Computed values

1. Mg₂GeTe₄ (I4̄2m, no. 121): GGA-PBEsol arithmetic mean of the Voigt and Reuss shear moduli 7.87 GPa, Young's modulus (Voigt–Reuss–Hill average) 21.12 GPa, elastic stiffness constant C11 34.67 GPa, elastic stiffness constant C12 12.63 GPa, elastic stiffness constant C13 20.54 GPa
2. Fe4Pt3Ni (I4/mmm): PBEsol+DMFT maximum PM-phase persistent d-shell moment 2.463 μB, largest instantaneous d-electron local moment 2.736 μB